We ran PET-OMat-S (machine-learned potential) on TiZrHf<sub>2</sub>Se<sub>8</sub> [No. 12] (remark: doubtful: it includes the strain energy of another functional's geometry) and found that its ΔE<sub>mix</sub> vs. R-3m Hf<sub>3</sub>TiSe<sub>8</sub> and R-3m Zr<sub>3</sub>TiSe<sub>8</sub> is 0.108 meV/atom.